First-principles data

According to r2SCAN molecular dynamics, the recoil ejection of MoF from the surface of F-substituted monolayer MoS<sub>2</sub> (1.4 F per nm² on S sites) (15.72 eV outward normal kick, whole MoF moiety with shared ligands, anchored by 5 Mo-S and 2 F-Mo bonds, Mo 1.58 Å below the highest atom, 1.40 nm² cell, 0 K, 1 trajectory) has a magnetic moment summed over the atomic spheres of the MoF at 10.24 fs of 0.00 Bohr magnetons, a magnetic moment summed over the atomic spheres of the MoF at 22.61 fs of 1.23 Bohr magnetons, a magnetic moment summed over the atomic spheres of the MoF at 40.31 fs of 2.38 Bohr magnetons, a magnetic moment summed over the atomic spheres of the MoF at 54.83 fs of 2.64 Bohr magnetons, a magnetic moment summed over the atomic spheres of the MoF at 73.6 fs of 2.74 Bohr magnetons and a magnetic moment summed over the atomic spheres of the MoF at 91.1 fs of 2.59 Bohr magnetons.